Simulation summary

compound; space group; system; functional; remark; result; experiment
La2Pd5Au5; P-3m1; neutral V_Au center (8-fold site), 36-site supercell; DFT (r2SCAN); -; density of states within about 0.4 eV of the Fermi level 0.405 states/eV per atom; -
TiTaAl4; Amm2; Pb_Al center (site 2 of 4), sublattice concentration 1/24; DFT (PBE); -; density of states within about 0.4 eV of the Fermi level 0.448 states/eV per atom; -
Al4Hf2C5; C2/m; N substituting for C (next to 5 Al), 1 in 15; DFT (PBE); -; density of states within about 0.4 eV of the Fermi level 0.088 states/eV per atom; -
Ta2Nb4CN2; C2; -; DFT (PBE); -; density of states within about 0.4 eV of the Fermi level 0.354 states/eV per atom; -
OsFeNi2B4; Pm; -; DFT (PBE); -; density of states within about 0.4 eV of the Fermi level 0.429 states/eV per atom; -
Co2NiSi6; P-3m1; neutral Si vacancy (next to 3 Co, 1 Ni and 6 Si), 36-atom cell; DFT (PBEsol); -; density of states within about 0.4 eV of the Fermi level 0.298 states/eV per atom; -
MnTe; P-3m1; -; DFT (PBEsol); -; "density of states within about 0.4 eV of the Fermi level 0.455 states/eV per atom; spin polarisation near the Fermi level 0.79 %; largest spin moment on one atom 3.781 μB"; MnTe (NiAs type, P63/mmc): ordered moment 5 μB (for Mn)
HfZrTi2Se8; P2/m; P_Se center (site 3 of 4), sublattice concentration 1/16; r2SCAN+rVV10; -; density of states within about 0.4 eV of the Fermi level 0.230 states/eV per atom; -
D022 TaAl3; -; neutral V_Ta center, 36-site supercell; DFT (PBE); -; density of states within about 0.4 eV of the Fermi level 0.237 states/eV per atom; -
TiWCP; R3m; As_P center, sublattice concentration 1/7; r2SCAN+SOC; -; density of states within about 0.4 eV of the Fermi level 0.470 states/eV per atom; -
Ga2AlN2P; P3m1; -; PBE+D3(BJ); -; density of states within about 0.4 eV of the Fermi level 0.065 states/eV per atom; -
ordered Mg0.75Cd0.25Cu2; P-4m2; neutral V_Mg center (next to 12 Cu and 4 Mg), 24-site supercell; DFT (r2SCAN); -; density of states within about 0.4 eV of the Fermi level 0.344 states/eV per atom; -
C15 MgZn2; Fd-3m; neutral Zn-on-Mg antisite, 24-atom cell; DFT (PBE); -; density of states within about 0.4 eV of the Fermi level 0.301 states/eV per atom; -
CsFe2SiAs; I4mm; Ba_Cs center, sublattice concentration 1/5; DFT (PBEsol); -; "density of states within about 0.4 eV of the Fermi level 0.837 states/eV per atom; spin polarisation near the Fermi level -60.75 %; net spin moment of the cell 11.09 μB; largest spin moment on one atom 1.413 μB"; -
MnFePd6; Fm-3m; -; rVV10; -; "density of states within about 0.4 eV of the Fermi level 0.878 states/eV per atom; spin polarisation near the Fermi level -29.13 %; largest spin moment on one atom 3.920 μB"; -
TiNbB2; Amm2; -; DFT-LDA; -; density of states within about 0.4 eV of the Fermi level 0.425 states/eV per atom; -
ThSb2; Cmme; under +1.5% of biaxial strain in the (110) plane; DFT (r2SCAN); doubtful; density of states within about 0.4 eV of the Fermi level 0.403 states/eV per atom; -
RhPt; R-3m; neutral Rh_Pt center, 32-site supercell; DFT (PBEsol); -; density of states within about 0.4 eV of the Fermi level 1.538 states/eV per atom; -
hexagonal close-packed Pd; -; (10-10) face, 11.8 Å thin film; DFT (r2SCAN); doubtful; density of states within about 0.4 eV of the Fermi level 1.439 states/eV per atom; -
WTaSe4; -; sheet; DFT (PBEsol); doubtful; density of states within about 0.4 eV of the Fermi level 0.493 states/eV per atom; -
NbAu3; Fm-3m; -; DFT (r2SCAN); -; density of states within about 0.4 eV of the Fermi level 0.470 states/eV per atom; -
RuPt2; Immm; neutral V_Pt center, 27-site supercell; WC; -; density of states within about 0.4 eV of the Fermi level 1.412 states/eV per atom; -
Al6CoNi2; P-31m; -; DFT (PBEsol); -; "density of states within about 0.4 eV of the Fermi level 0.581 states/eV per atom; energy of mixing from Al2Ni and Al2Co in the P-3m1 structure 8.275 meV/atom"; -
LuHf2Zr; P-6m2; -; DFT (PBEsol); -; density of states within about 0.4 eV of the Fermi level 0.941 states/eV per atom; -
Zr6CN3; R3; O_N center (site 1 of 3), sublattice concentration 1/9; DFT (PBE); -; density of states within about 0.4 eV of the Fermi level 0.517 states/eV per atom; -
Ni3Fe; I4/mmm; Ga_Fe center, sublattice concentration 1/8; DFT (PBE); -; "density of states within about 0.4 eV of the Fermi level 1.000 states/eV per atom; spin polarisation near the Fermi level -54.36 %; net spin moment of the cell 32.82 μB; largest spin moment on one atom 2.827 μB"; -
Ge3C; P3m1; Si_Ge center (site 6 of 6), sublattice concentration 1/24; GFN1-xTB (tight binding); -; density of states within about 0.4 eV of the Fermi level 0.128 states/eV per atom; -
Ti3HfCN3; R3m; neutral Hf vacancy, under +4.5% of biaxial strain in the (0001) plane, 32-atom cell; optB86b-vdW; -; density of states within about 0.4 eV of the Fermi level 0.325 states/eV per atom; -
ordered Sn0.125Si0.375Ge0.5; R3m; -; AM05; -; density of states within about 0.4 eV of the Fermi level 0.079 states/eV per atom; -
CaSnPb2; P4/mmm; Sr substituting for Ca, 12.5% Sr; DFT (PBEsol); doubtful; density of states within about 0.4 eV of the Fermi level 0.396 states/eV per atom; -
W2MoVS8; Pmm2; -; DFT-LDA; -; density of states within about 0.4 eV of the Fermi level 0.234 states/eV per atom; -
C15 ZrMo2; Fd-3m; neutral B interstitial, 24-atom cell; DFT (PBEsol); -; density of states within about 0.4 eV of the Fermi level 0.674 states/eV per atom; -